Computed values

Crystal	Symmetry	System	Functional	Remark	Specific surface energy [J/m²]
NiSiP2	P3m1	(11-20) facet, 8.6 Å thin film	PET-OMat-S (machine-learned potential)	-	0.83
Pd8ZnIn2	C2/m	(110) facet, 3.9 Å thin film	PET-OMat-S (machine-learned potential)	-	1.36
Ag4Cu3	I4/mmm	(101) facet, 8.4 Å thin film	r²SCAN	-	1.28
YRhPdIn	F-43m	(110) facet, 9.4 Å thin film	HSE06	doubtful: it includes the strain energy of another functional's geometry	1.04
Y5CuGa4	P4/mmm	(101) surface, 10.2 Å film	HISS	doubtful: it includes the strain energy of another functional's geometry	1.43
Ba2Cu2Cd2S5	C2/m	(100) facet, 6.6 Å thin film	r²SCAN	-	0.55
In2BiTe	Cmcm	(001) facet, 15.3 Å thin film	WC	doubtful: it includes the strain energy of another functional's geometry	0.29
Y5Ir4Ni	P4/mmm	(110) facet, 4.7 Å thin film	GAM	doubtful: it includes the strain energy of another functional's geometry	1.26